Simulation summary

[PBE0-D3(BJ)//ωB97X-D3(BJ)] gaseous Se(OH)(OtBu), name: (tert-butoxo)(hydroxo)selenium (remark: not checked against measurements): vertical ionization energy = 8.43 eV, adiabatic ionization energy = 7.95 eV, adiabatic electron affinity = 0.78 eV, anion vertical detachment energy = 2.64 eV
[CCSD(T)//ωB97X-D3(BJ)] gaseous BMe2(StBu), name: (tert-butanethiolato)dimethylborane (remark: not checked against measurements): vertical ionization energy = 9.26 eV, adiabatic ionization energy = 8.67 eV
[CCSD(T)//ωB97X-D3(BJ)] gaseous V(NMe2)2, name: bis(dimethylamido)vanadium (remark: not checked against measurements; spin-contaminated): vertical ionization energy = 6.47 eV
[CCSD(T)//ωB97X-D3(BJ)] gaseous Mo(SiH3)F5, name: pentafluoro(silyl)molybdenum (remark: not checked against measurements): vertical ionization energy = 10.75 eV, adiabatic ionization energy (the cation is rearranged) = 6.73 eV, vertical electron affinity = 2.85 eV, adiabatic electron affinity = 3.63 eV, anion vertical detachment energy = 4.27 eV
[ωB97M-V//ωB97X-D3(BJ)] gaseous PMe2(tBu), name: (tert-butyl)dimethylphosphine: vertical ionization energy = 8.21 eV
[ωB97M-V//ωB97X-D3(BJ)] gaseous Sc(NH2)(OiPr)2, name: amidodiisopropoxoscandium (remark: not checked against measurements): vertical ionization energy = 8.86 eV, adiabatic ionization energy = 8.16 eV, adiabatic electron affinity = 0.15 eV, anion vertical detachment energy = 0.35 eV
[CCSD(T)//ωB97X-D3(BJ)] gaseous SnMe3(GeH3), name: (germyl)trimethyltin (remark: not checked against measurements): vertical ionization energy = 9.21 eV, adiabatic ionization energy = 8.33 eV
[PBE0-D3(BJ)//ωB97X-D3(BJ)] gaseous SbMe2(NiPr2), name: (diisopropylamido)dimethylantimony (remark: not checked against measurements): vertical ionization energy = 7.17 eV
[CCSD(T)//ωB97X-D3(BJ)] gaseous Ir(allyl)(CO)2, name: (allyl)dicarbonyliridium (remark: not checked against measurements): vertical ionization energy = 8.27 eV, adiabatic ionization energy = 8.13 eV, vertical electron affinity = 0.29 eV, adiabatic electron affinity = 0.62 eV, anion vertical detachment energy = 0.84 eV
[B2GP-PLYP-D3(BJ)//ωB97X-D3(BJ)] gaseous W(CO)4(PMe3), name: tetracarbonyl(trimethylphosphine)tungsten (remark: not checked against measurements): vertical ionization energy = 7.57 eV, adiabatic ionization energy = 7.41 eV, vertical electron affinity = 1.36 eV, adiabatic electron affinity = 1.56 eV, anion vertical detachment energy = 1.81 eV
[PBE0-D3(BJ)//ωB97X-D3(BJ)] gaseous SiMe3(hfac), name: (hexafluoroacetylacetonato)trimethylsilane (remark: not checked against measurements): vertical ionization energy = 9.79 eV, adiabatic ionization energy (the cation is in loosely held pieces) = 8.37 eV, vertical electron affinity = 1.05 eV, adiabatic electron affinity = 1.66 eV, anion vertical detachment energy = 2.18 eV
[ωB97M-V//ωB97X-D3(BJ)] gaseous TeCl(NEt2), name: chloro(diethylamido)tellurium (remark: not checked against measurements): vertical ionization energy = 8.15 eV, vertical electron affinity = 0.18 eV, adiabatic electron affinity = 1.49 eV
[B2GP-PLYP-D3(BJ)//ωB97X-D3(BJ)] gaseous SbH(tBu)2, name: bis(tert-butyl)hydridoantimony (remark: not checked against measurements): vertical ionization energy = 7.95 eV, adiabatic ionization energy = 7.47 eV
[B2GP-PLYP-D3(BJ)//ωB97X-D3(BJ)] gaseous Mn(NH2)(CO)3, name: amidotricarbonylmanganese (remark: not checked against measurements): vertical ionization energy = 9.00 eV
[CCSD(T)//ωB97X-D3(BJ)] gaseous AlMe2(acac), name: (acetylacetonato)dimethylaluminium (remark: not checked against measurements): vertical ionization energy = 8.79 eV, adiabatic ionization energy = 8.10 eV, vertical electron affinity = 0.29 eV